Computed values

compound	space group	system	functional	calculated VBM–CBM gap [eV]
Ni2Ge3O8	No. 12	(100) facet, slab thickness = 4.7 Å	DFT-HSE06	4.4